Calculated properties

In₂RhLi in Fm3̄m, r2SCAN lattice parameters and atomic positions by r2SCAN + Boltzmann transport with a constant mean free path (remark: not checked against measurements) => transverse orbital magnetoresistance Δρ/ρ at Bλ = 100 T nm (averaged over three axes) 0.49 %, transverse orbital magnetoresistance Δρ/ρ at Bλ = 1000 T nm (averaged over three axes) 16 %, orbital Δρ/ρ (B ∥ I, three-axis average, Bℓ = 100 T nm) 0.27 %, orbital Δρ/ρ (B ∥ I, three-axis average, Bℓ = 1000 T nm) 10 %
the gas-phase reaction Al(CH3)2I → Al(CH3) + CH3I by RPBE//PBE0-D3(BJ) (remark: not checked against measurements) => enthalpy of reaction at 298 K 286.0 kJ mol⁻¹
amorphous In-Ga-Zn oxide (In:Ga:Zn = 2:1:2), O atom (bonded to 3 In and 1 Zn; 3.19 Å from the defect) at an O vacancy holding two H (charge 0; as two H on metals; the missing O was bonded to 1 In, 1 Ga and 2 Zn; nearest metals Zn at 2.0 Å, Zn at 2.0 Å, Ga at 2.5 Å, In at 2.8 Å and Zn at 3.1 Å) by r2SCAN (remark: such values missed their lab check; a learned potential made the glass; includes a lasting rearrangement of the glass; the sign means little, as η is near 1) => ¹⁷O quadrupole coupling C_Q (eQV_zz/h) -3.61 MHz, ηQ 0.94
O vacancy near the interface of the (001) face of monoclinic HfO₂ on amorphous SiO₂, 1.5 Å into the monoclinic HfO2 from interface 1, total charge +2, reaction: H in the O vacancy + H on a nearby anion → the vacancy + H2 by r2SCAN (remark: one path at one site in one model; only H's modes are counted; not checked against measurements) => zero-point energy of the transition state minus that of the reactant state, with hydrogen -0.083 eV, ZPE correction to the forward barrier (D) -0.059 eV, ΔZPE‡_rev (H) -0.007 eV, ΔE_ZPE,rev (D) -0.005 eV, zero-point energy contribution to ΔE of reaction, with hydrogen -0.077 eV, ΔE_ZPE (reaction, D) -0.054 eV